Crystal & Symmetry & Method & Result \\
\hline
sodium aurate & No. 63 & r2SCAN & ρ 7.13 g/cm³; ΔE vs. competing phases 51 meV atom⁻¹; cohesive energy 3.40 eV per atom \\
CdBa$_{2}$Si$_{2}$O$_{7}$ & No. 113 & r2SCAN & magnetic moment per atom 0.00 Bohr magnetons per atom \\
RuSi$_{2}$ & No. 64 & HSE06 & calculated smallest direct gap 1.14 eV \\
ScCsO$_{2}$ & No. 194 & HSE06 & formation energy per atom -2.63 eV per atom \\
tetragonal AuCsI$_{3}$ & No. 139 & r2SCAN & DOS effective mass of electrons m$_{de}$ 1.635 mₑ; smallest principal value of the conduction-band effective mass tensor 0.184 mₑ; vertical energy gap from the conduction band edge to the next band up 2.26 eV; hole density-of-states effective mass 1.488 mₑ; smallest principal effective mass of holes 0.192 mₑ; hole effective mass in the heaviest direction 5.602 mₑ \\
ordered Na$_{0.5}$Li$_{0.5}$N$_{3}$ & No. 12 & r2SCAN+rVV10 & ρ 1.97 g/cm³; cohesive energy 4.12 eV per atom \\
MgGa2ZrN4 & R3m & r2SCAN+rVV10 & elastic shear modulus 88.9 GPa; Young's modulus E 230 GPa \\
Ra2SrF6 & Immm & HSE06 & high-frequency dielectric constant 2.20; lowest optical phonon frequency 63 1/cm; maximum phonon frequency ω$_{max}$ 336 1/cm \\
CoPbKO$_{4}$ & No. 13 & r2SCAN+rVV10 & Raman efficiency of the most intense line above 50 cm⁻¹ 6157.1 10⁻⁹ per cm and steradian; total Raman scattering efficiency above 50 cm⁻¹ (excluding LO modes) 16391.5 10⁻⁹ per cm and steradian; Raman peak area ratio A$_{strongest}$/A$_{total}$ for non-LO modes above 50 cm⁻¹ 38 %; maximum zone-center phonon frequency without the nonanalytic correction 582 1/cm \\
Re$_{2}$VNb & No. 225 & PBEsol & lowest principal resistivity ρ$_{min}$ at 300 K (phonon scattering only) 13.03 micro-ohm cm; resistivity anisotropy ρ$_{max}$/ρ$_{min}$ 1.00; ρ(300 K) for 8 nm × 8 nm wire 31.6 micro-ohm cm \\
Ta$_{3}$O$_{6}$N & No. 9 & HSE06 & calculated bandgap energy 3.11 eV \\
Ag$_{2}$Te$_{3}$ & No. 5 & r2SCAN+rVV10 & cell volume per atom 28.2 Å3/atom \\